r²SCAN ΔSCF run on low-density a-InGaZnO₄ model with ρ = 4.75 g·cm⁻³, nearest metal to an H on metal at an O vacancy holding two H (charge +2) (remark: not checked against measurements; a learned potential made the glass; without the cell's charged background, about 0.2 eV higher per unit of positive charge) finished: avg. ΔBE(Ga 2p) (6 Ga sites, vs. mean Ga BE of the defect-free film) = 0.56 eV, Ga 2p BE shift vs. the defect-free film's Ga mean (lowest of 6 Ga sites) = 0.09 eV, highest gallium 2p binding-energy shift among the 6 sites occupied by gallium, with that element's mean in the defect-free film taken as zero = 1.21 eV